DFT results

Crystal, Symmetry, Functional, Theoretical E_g^dir [eV], Theoretical E_g (with SOC) [eV]
GeLi₃NaO₄, No. 88, HSE06, 5.66, 5.64